According to r²SCAN, Sc$_{3}$TaO [Pm$\bar{3}$m, No. 221] has an average volume per atom of 17.3 Å3/atom. At the MS1 level, CaGa$_{3}$ [Pm$\bar{3}$m, No. 221] shows an average volume per atom of 20.1 Å3/atom. At the r²SCAN level, Ti$_{5}$Al [Cmmm, No. 65] shows a density of states within about 0.2 eV of the Fermi energy of 1.183 states/eV per atom. At the AM05 level, zinc-blende CoN (external pressure of 9 GPa) shows an average volume per atom of 8.9 Å3/atom. According to HSEsol, LuWO$_{4}$ [P2/c, No. 13] (external pressure of 5 GPa) (remark: doubtful: the run may have ended in a false, metastable or unconverged electronic or spin state) has a density of states within about 0.4 eV of the Fermi energy of 0.216 states/eV per atom. According to PBEsol, RbSbTe$_{2}$ [R$\bar{3}$m, No. 166] (remark: doubtful) has a one-third of the trace of the high-frequency dielectric tensor of 13.13, a lattice thermal conductivity at 300 K, averaged over x, y and z of 1.621 W/mK, a lattice contribution to the thermal conductivity normal to the c axis at 300 K of 1.756 W/mK, a lattice thermal conductivity κ$_{L}$ along c at 300 K of 1.351 W/mK, a κ$_{l}$,avg (300 K, no isotope scattering) of 1.629 W/mK and an orientationally averaged refractive index in the long-wavelength limit of 3.624. According to PBEsol, KNa2VSe4 [I-42m] (remark: doubtful: the cell is unstable against strain in DFT) has an elastic modulus C$_{11}$ of 40.98 GPa, an elastic modulus C$_{12}$ of 15.85 GPa, an elastic modulus C$_{13}$ of 12.14 GPa, an elastic modulus C$_{33}$ of 23.25 GPa and an elastic modulus C$_{44}$ of 3.77 GPa. At the r²SCAN level, Pt2Mo-type MoNi$_{2}$ [Immm, No. 71] (-1.5% (001) biaxial strain) shows an a-axis length of 2.557 Å, a b-axis length of 3.580 Å, a cell parameter along the c axis of 7.732 Å, a density of 10.01 g/cm3, a mean nearest-neighbor separation of 2.531 Å and a shortest Mo–X distance (X in the first shell) of 2.550 Å. At the PET-OMAD-S (machine-learned potential) level, Pb$_{3}$CdTe$_{4}$ [C2/m, No. 12] shows an average volume per atom of 31.7 Å3/atom. According to MACE-MPA-0 (machine-learned potential), K$_{3}$LuNb$_{2}$O$_{8}$ [P$\bar{3}$m1, No. 164] has an average volume per atom of 18.2 Å3/atom. At the evGW0@PBEsol level, chalcopyrite CuGaS$_{2}$ (-0.75% (001) biaxial strain) shows a calculated lowest direct bandgap of 1.916 eV. In the lab, unstrained CuGaS2 (I-42d) shows a band gap of 2.43 eV. According to r2SCAN+rVV10, MoPt$_{2}$ [Immm, No. 71] (under uniaxial strain of -1.5% in the [100] direction, other dimensions fixed) has a density of states within about 0.2 eV of the Fermi energy of 0.586 states/eV per atom and a mean Fermi speed of 5.512 10⁵ m/s.